Computed values

Compound	Symmetry	Theory	Remark	Density of states within about 0.4 eV of the Fermi level [states/eV per atom]
TaWMo2Se8	No. 25	PBE+D3(BJ)	doubtful	0.273